When C on Si's site next to a vacancy of N in β-Si3N4 in P63/m (on the N site with 3 Si neighbours at a mean 1.73 Å, net spin 1 μB at charge 0 and 0 μB at charge -1, in a metastable form at charge -1) is calculated with HSE06 + one-dimensional multiphonon theory (remark: from an extrapolated curve; other routes probably dominate; such values missed their lab check badly, and real capture can be far faster), the σ$_{p}$ (direct multiphonon, 300 K, q = -1) is 1.1e-21 cm², the σ$_{p}$ (direct multiphonon, 150 K, q = -1) is 3.7e-22 cm², the σ$_{p}$ (direct multiphonon, 450 K, q = -1) is 5.5e-21 cm², the direct multiphonon rate coefficient for hole capture at T = 300 K into the defect with initial charge q = -1 is 1.3e-14 cm³/s and the E$_{a}$(σ$_{p}$) near 300 K, q = -1 before capture is 0.08 eV. We ran harmonic transition-state theory on r2SCAN+rVV10//rev-vdW-DF2 on the reaction CoCp(CO)2* → Co(cyclo[CCHCHCHCH])(CO)2* + H* on Si-terminated CoSi2(111) precovered with 6.1 Co per nm² (1.49 nm² cell) (remark: the same calculation in rev-vdW-DF2 missed its lab check on clean surfaces' barriers; may include the slab's own magnetism; may be too fast, as any rise to the separated fragments isn't counted) and found that its log10 of the reaction probability per incident gas molecule at 300 °C is 0.0. We ran PBEsol on the band of the rock of CH3 bonded to Al and Hf (mixed with the rock of CH3 bonded to Al; 2 modes per cell) at the reacting site after the step O-H* + AlMe3 → O-AlMe2* + CH4 on hydroxylated monoclinic HfO2(-111), with 2.3 terminal OH and 2.3 bridging OH per nm² (1.3 nm² cell) (remark: such values missed their lab check in r2SCAN+rVV10; the product may have lower forms) and found that its intensity-weighted mean harmonic frequency is 572 cm-1. When an O atom (bonded to 3 In and 1 Zn; 2.71 Å from the defect) at an O vacancy holding one H (charge -1; as H on metal; the missing O was bonded to 3 In and 1 Zn; nearest metals In at 2.0 Å, In at 2.1 Å, Zn at 2.4 Å, Zn at 3.2 Å and Zn at 3.2 Å) in amorphous In-Ga-Zn oxide (In:Ga:Zn = 2:1:3) is calculated with r2SCAN (remark: such values missed their lab check; a learned potential made the glass; it may ionize in a larger cell; metals trap two of the electrons, and in HSE06 such forms are almost never as stable as charge +1; includes a lasting rearrangement of the glass), the electric quadrupole coupling constant C_Q of the O-17 nucleus is 2.48 MHz and the quadrupole asymmetry parameter η is 0.77.